Calculated properties

Within vdW-DF-cx, W_Mo (3-fold site) in C1 Hf1 Mo1 N1 (P31m) (1-in-9 replacement) is found to have a near-Fermi-level density of states (DOS, window half-width ≈ 0.4 eV) of 0.422 states/eV per atom.
V_Mg^{0} (site 4 of 5) in Ca1 Hf1 Mg14 (P4/mmm) (supercell size: 32 atoms) was studied in PBEsol, where its near-Fermi-level density of states (DOS, window half-width ≈ 0.4 eV) equals 0.607 states/eV per atom.
Within PBEsol, Cd_Pd (site 4 of 4) in Mn2 Pd9 Zr1 (P4/mmm) (1-in-18 replacement) is found to have a near-Fermi-level density of states (DOS, window half-width ≈ 0.4 eV) of 0.593 states/eV per atom, a DOS spin polarization near E_F of 21.74 %, a total spin magnetic moment of the cell of 16.59 μ_B and a largest on-site spin moment of 3.901 μ_B.
Within r2SCAN, V_Mg^{0} in Hf1 Mg2 Sc3 (P4/mmm) (supercell size: 24 atoms) is found to have a near-Fermi-level density of states (DOS, window half-width ≈ 0.4 eV) of 1.111 states/eV per atom.